DFT results

- LiBiO$_3$ (lithium bismuthate) [Pccn, orthorhombic]: r2SCANh formation energy per atom -1.31 eV atom⁻¹
- Sr$_7$In$_3$N$_2$ [Cmmm, orthorhombic], (041) facet: PBEsol vacuum work function 2.51 eV
- Y$_2$Sc$_2$Ge$_2$O [I4/mmm, tetragonal]: r2SCAN G-modulus 64 GPa, E 158 GPa
- Sr4Cd3Si5 [P-6m2]: r2SCAN compression modulus 49 GPa
- Sr3ZnON2 [P4/mmm]: AMSET without the carriers' screening of phonons (r2SCAN's bands fitted to HSE06's, with spin-orbit coupling) relative contribution of polar optical phonons to hole scattering in the pure crystal at 600 K 98 %, AMSET peak σS² along the most favorable axis divided by σS² along the least favorable axis at equal p-type doping and 600 K 38.2, maximum p-type power factor along the best axis at 600 K from AMSET 5.8 μW/(cm K²), electrical conductivity σ computed with AMSET for 10¹⁹ cm⁻³ hole doping at 600 K 5 S/cm, hole mobility at p = 10¹⁹ cm⁻³ and 600 K (AMSET) 3 cm²/(V s)
- YZr4N4 [I4/m]: r2SCAN electrical resistivity of a square nanowire 8 nm wide at 300 K (r2SCAN, with any SOC correction) 39.2 μΩ·cm, r2SCAN Drude scattering time τ of electrons at 300 K, including any SOC correction 8.8 fs, electron-phonon resistivity at 77 K in the Ziman approximation 2.53 μΩ·cm, ω$_p$ (r2SCAN + SOC correction, if any) 4.13 eV, r2SCAN phonon-limited temperature coefficient of resistivity α at 300 K with any correction for spin-orbit coupling 0.445 % per K, resistivity anisotropy ρ$_{max}$/ρ$_{min}$ (r2SCAN, with any spin-orbit correction) 1.49
- wurtzite cadmium selenide [P6$_3$mc, hexagonal]: r2SCAN κ$_L$ along a at 300 K (BTE, r2SCAN) 6.59 W m⁻¹ K⁻¹, component of the lattice thermal conductivity tensor along b at 300 K (DFT-r2SCAN, BTE) 6.59 W m⁻¹ K⁻¹, κ$_{ph}$ ∥ c (300 K, BTE, r2SCAN) 7.44 W m⁻¹ K⁻¹, cutoff MFP giving half of the total lattice thermal conductivity at 300 K by the BTE with the r2SCAN meta-GGA 142.2 nm, lattice contribution to the thermal conductivity at 300 K (directional average, single isotope per element, r2SCAN + BTE) 7.00 W m⁻¹ K⁻¹, 4ph scattering rate Γ$_{4ph}$ normalised by the total rate for heat-carrying modes at 300 K (BTE with r2SCAN force constants) 37.8 %; vs measured: thermal conductivity = 6.2 W/(m K) (hexagonal, point group 6mm, single crystal, in the basal plane, 293 K), thermal conductivity = 6.9 W/(m K) (hexagonal, point group 6mm, single crystal, along c, 293 K)
- LaCdSbO [P4/nmm, tetragonal]: a thermal average over PBEsol's bands (fitted to HSE06's, with spin-orbit coupling) n-type conductivity effective mass from HSE06 bands 1.109 m₀
- Y5AlTe4 [I4/m]: G0W0 from r2SCAN G0W0 electron lifetime at 2 eV 5.1 fs, inelastic mean free path (IMFP) of 2 eV electrons from G₀W₀ 1.6 nm, inelastic mean free path (IMFP) of 5 eV electrons from G₀W₀ 0.57 nm
- CaSb$_3$ [P$\bar{1}$, triclinic]: r2SCAN+rVV10 G-modulus 24 GPa, E 58 GPa
- CoSn$_2$ (cobalt distannide) [I4/mcm, tetragonal]: OFR2 net spin moment 0.00 Bohr magnetons per atom
- cubic gallium nitride, temperature: 300, mass of: N, mass: 31.0: Boltzmann equation in the hybrid HSE06, with N's mass set to 31 κ$_C$/(κ$_P$ + κ$_C$) at T = 300 K (phonon BTE, HSE06, mass substitution on one element) 0.77 %, four-phonon scattering fraction for heat-carrying phonons at 300 K (BTE, HSE06, one element's mass changed) 3.1 %, phonon mean free path at 50% cumulative lattice thermal conductivity at 300 K (BTE, HSE06, one element's mass changed) 245.9 nm, a-axis lattice thermal conductivity at 300 K (BTE, HSE06, atomic mass of one element modified) 134.38 W m⁻¹ K⁻¹, lattice thermal conductivity along the b axis at 300 K from the Boltzmann transport equation in HSE06 with the atomic mass of one element changed 134.38 W m⁻¹ K⁻¹, lattice thermal conductivity along the c axis at 300 K (BTE, HSE06) with the atomic mass of one element altered 134.38 W m⁻¹ K⁻¹
- Sc$_2$MoO$_6$ [P321, trigonal]: r2SCAN+U compression modulus 168 GPa
- 3R-copper gallium oxide: r2SCAN+rVV10 net spin moment 0.00 Bohr magnetons per atom
- PdTeSe [P$\bar{3}$m1, trigonal]: rev-vdW-DF2 calculated band gap E$_g$ 0.00 eV
- CuCdAlTe3 [C222], (001) surface: r2SCAN valence band maximum below the vacuum level 5.02 eV
- Sr$_3$Fe$_2$O$_5$ [Immm, orthorhombic]: HSE06 net spin moment 0.00 Bohr magnetons per atom
- LaRh3P [P4mm], (110) surface: r2SCAN specific surface energy 1.60 J/m2
- Y$_5$BiTe$_4$ [Immm, orthorhombic]: r2SCAN+rVV10, harmonic lowest r2SCAN vibrational frequency among modes that double the unit cell (negative for an imaginary mode) 20 cm-1, maximum Γ-point phonon frequency ω$_{max}$ (r²SCAN, no non-analytic term correction) 172 cm-1, frequency of the lowest-lying optic mode at the Brillouin-zone centre (r²SCAN, imaginary taken as negative) 36 cm-1, r2SCAN phonon frequency averaged over all modes 110 cm-1, zero-point energy (ZPE) calculated with r2SCAN 20.5 meV/atom, ω$_{upper}$/ω$_{lower}$ of the lowest phonon gap (r2SCAN, 1 if none) 1
- Y$_2$BiO$_2$ [I4/mmm, tetragonal]: r2SCAN optical transmission window width above the lowest-energy plasmon 0.40 eV, bandwidth of hyperbolic dispersion 1.96 eV, CIELAB chroma 47, CIELAB lightness 69, a* value 28, yellowness (b*) 38
- Cr$_3$SiB$_4$ [Pmmm, orthorhombic]: r2SCAN bandwidth of hyperbolic dispersion 0.00 eV, CIELAB chroma 4, CIELAB lightness 78, a* value -2, yellowness (b*) 4, minimum plasma energy over polarizations 1.89 eV
- Hf$_3$ZnO [Cmcm, orthorhombic]: r2SCAN formation energy per atom -1.23 eV atom⁻¹
- Sc$_4$ZrN$_5$ [I4/m, tetragonal]: linear response in r2SCAN electron-phonon coupling constant λ (r2SCAN) 0.26
- Y$_4$As$_3$ [R$\bar{3}$m, rhombohedral]: r2SCAN, from the Fermi surface r2SCAN mean plasma frequency ω$_p$ 2.22 eV